Computed values

aqueous [Fe(CN)6]⁴⁻ (octahedral, singlet, ligand bound by 6 C; ligand, in any protonation state: cyanide) was studied in B3LYP-D4/C-PCM with no outer waters, where its Fe–ligand bond length (C donor) equals 1.946 Å.
Within B3LYP-D4/C-PCM with no outer waters, aqueous [Fe(CN)(H2O)5]²⁺ (octahedral, sextet, ligand bound by 1 C; ligand, in any protonation state: cyanide) is found to have a Fe–ligand bond length (C donor) of 2.087 Å, a shortest iron–water bond length of 2.049 Å and a longest Fe–O(aqua) distance of 2.086 Å.